DFT results

r²SCAN+U shifted to the HSE06 gap gives Mn$_{5}$Si$_{3}$O$_{12}$ [I4$_{1}$/a] a refractive index at 589 nm (across c) of 1.97 and a refractive index at 589 nm (along c) of 1.95.
r²SCAN shifted to the HSE06 gap predicts that Na$_{2}$Hg(SO$_{4}$)$_{2}$ [C2/c] has a refractive index at 589 nm (at 8° from c) of 1.64, a refractive index at 589 nm (nearly perpendicular to the bc plane) of 1.69 and a refractive index at 589 nm (along b) of 1.69.
r²SCAN+U shifted to the HSE06 gap predicts that MnZrO$_{3}$ [R3c] has a refractive index at 589 nm (across c) of 2.13 and a refractive index at 589 nm (along c) of 2.08.
r²SCAN+rVV10 shifted to the HSE06 gap predicts that K$_{3}$Ce$_{2}$TmS$_{6}$ [C2/m] has a refractive index at 589 nm (perpendicular to the ab plane) of 1.99, a refractive index at 589 nm (at 30° from a) of 2.10 and a refractive index at 589 nm (at 30° from b) of 2.10.
r²SCAN+rVV10 shifted to the HSE06 gap predicts that K3Ag2CeCl9 (potassium silver cerium chloride) [P-3m1] has a refractive index at 589 nm (across c) of 1.24 and a refractive index at 589 nm (along c) of 1.12.
r²SCAN shifted to the HSE06 gap+SOC predicts that AgHI [C2/m] has a refractive index at 589 nm (along b) of 2.10, a refractive index at 589 nm (nearly perpendicular to the bc plane) of 2.11 and a refractive index at 589 nm (at 4° from c) of 2.18.
r²SCAN+rVV10 shifted to the HSE06 gap predicts that wurtzite MgTe [P63mc] has a refractive index at 589 nm (across c) of 2.40 and a refractive index at 589 nm (along c) of 2.43.
r²SCAN shifted to the HSE06 gap+SOC predicts that K$_{2}$TlCdCl$_{5}$ [Immm] has a refractive index at 589 nm (along a) of 1.78, a refractive index at 589 nm (along b) of 1.77 and a refractive index at 589 nm (along c) of 1.75.